{"formula": "MgIn2As2", "sg": "P63/mmc", "xc": "HSE06", "calculated energy gap [eV]": 0.00}
{"formula": "orthorhombic lead titanium oxide Pb5Ti4O13", "sg": "#59", "xc": "r²SCAN+rVV10", "calculated energy gap [eV]": 2.31}
{"formula": "monoclinic yttrium bismuth oxide YBi3O6", "sg": "#13", "xc": "r²SCAN+U", "calculated energy gap [eV]": 1.49}
{"formula": "MgNbO3", "sg": "R3c", "xc": "r²SCAN", "calculated energy gap [eV]": 0.00}
{"formula": "NaCaHO", "sg": "Pm", "xc": "HSE06", "calculated energy gap [eV]": 4.89}
{"formula": "trigonal W3Te2Se4", "sg": "#156", "xc": "HSE06", "calculated energy gap [eV]": 0.65}
{"formula": "Nb3MoTe2", "sg": "P4mm", "xc": "r²SCAN+rVV10", "calculated energy gap [eV]": 0.00}
{"formula": "cubic cesium rubidium telluride CsRbTe", "sg": "#216", "xc": "HSE06", "calculated energy gap [eV]": 2.63}